First-principles data

PBEsol run on Ti3WC4(100) (I4/mmm, No. 139), slab thickness = 8.6 Å finished: surface energy σ = 1.70 J/m^2
PBEsol run on SnFeNbLi(110) (F-43m, No. 216), slab thickness = 4.3 Å finished: surface energy σ = 1.80 J/m^2
GAM run on In3AuYb3Ge2 (P-62m, No. 189) finished: density of states N(E) averaged over approximately EF ± 0.2 eV = 0.355 states/eV per atom
HSE06 run on Mo3Mg2O8 (P6_3mc, No. 186) (remark: doubtful: the cell's symmetry or starting geometry may have kept it from a lower structure) finished: density of states N(E) averaged over approximately EF ± 0.4 eV = 0.000 states/eV per atom
SevenNet-0 (machine-learned potential) run on Tl2Y2SSe3 (P3m1, No. 156), neutral yttrium vacancy (next to 6 Se), 32-atom supercell, referenced to the pure elements finished: energy of formation = 6.15 eV
SCAN run on AuPt3As8 (R-3, No. 148), neutral arsenic vacancy (next to 1 As and 3 Pt), 24 atoms per supercell finished: density of states N(E) averaged over approximately EF ± 0.4 eV = 0.294 states/eV per atom
HSE06 run on Rb2PdN2O4Cl2 (Cmce), (100) surface, 7.6 Å film finished: mean nearest-neighbor separation = 1.811 Å, extent of the slab's atomic coordinates along the surface normal = 5.254 Å, min. internuclear distance = 1.223 Å
LDA run on Ag2Y3Si4 (C2/m, No. 12), neutral native silicon interstitial, 27-atom supercell, referenced to the pure elements (remark: doubtful: it includes the strain energy of another functional's geometry) finished: energy of formation = 0.81 eV
r²SCAN+D3(BJ) run on SnVS4 (P2/c, No. 13) finished: net magnetic moment μ = 0.17 Bohr magnetons per atom
HSE06 run on PdScSi (P-6m2, No. 187) (remark: doubtful: it includes the strain energy of another functional's geometry) finished: ΔEf = -1.09 eV/atom
PBEsol run on Sn8Cu7Au (P2/m, No. 10), substitutional indium impurity at the tin site (site 3 of 3), substitution level 1/16 finished: ΔE_sub = 0.08 eV
MS-B86bl run on ZrPd5In4 (P4/mmm) finished: density of states N(E) averaged over approximately EF ± 0.2 eV = 0.385 states/eV per atom
rigid-ion Morse (force field) run on zirconium titanate (I4_1md, No. 109) finished: volume per atom = 11.7 A^3/atom
PBEsol run on Pt3Ca4(10-11) (R-3m, No. 166), slab thickness = 8.3 Å finished: density of states N(E) averaged over approximately EF ± 0.2 eV = 0.548 states/eV per atom
HSE06 run on PbZrCu2Au4Te8 (Amm2, No. 38) finished: volume per atom = 30.8 A^3/atom
r2SCAN run on Au4Y2Mg3, thin (10-10)-oriented layer, thickness ≈ 8 Å, indices referred to the ordered cell, Pd substituted for the outermost Au finished: workfunction = 3.18 eV
r2SCAN run on RuNb2Te4 (C2/m, No. 12) finished: a-axis lattice constant = 14.19 Å, lattice parameter b = 3.778 Å, c-axis length = 6.737 Å, mass density = 8.176 g/cc, mean nearest-neighbor separation = 2.696 Å, β (conventional cell) = 116.2 deg
r2SCAN run on ZrBi2CaO6 (R3, No. 146), neutral oxygen vacancy (2-fold site), 30-atom supercell, referenced to the pure elements finished: energy of formation = 4.74 eV
r2SCAN run on Zn2Cd3Mg3O8 (Amm2, No. 38), neutral magnesium-on-cadmium antisite defect (site 1 of 2), 32-atom supercell, referenced to the pure elements (remark: doubtful: it includes the strain energy of another functional's geometry) finished: energy of formation = -3.82 eV
PBEsol run on SrSnS2 (Pmn21) (remark: doubtful) finished: hole conductivity effective mass (directional harmonic mean) = 0.183 m₀
PBEsol+D3 run on B6C (R-3m, No. 166), substitutional gallium impurity at the carbon site, x_Ga = 25% (remark: doubtful: the average over energy may be far from the value at the Fermi level itself, and can even change the other way) finished: density of states N(E) averaged over approximately EF ± 0.4 eV = 0.148 states/eV per atom
OFR2 run on scandium sesquitelluride (R-3c, No. 167) (remark: doubtful: it includes the strain energy of another functional's geometry) finished: ΔEf = -1.31 eV/atom
r2SCAN run on Nb5W4Al (P4/mmm), neutral Nb vacancy (next to 4 Al, 6 Nb and 4 W), 40-atom cell finished: average outward displacement of the defect's nearest neighbors = -0.053 Å, maximum host-atom displacement Δr_max = 0.188 Å
rMS-RPBEl run on Al3Ru2Mg, thin (110)-oriented layer, thickness ≈ 9 Å, indices referred to the ordered cell, In substituted for the outermost Al finished: computed VBM–CBM gap = 0.00 eV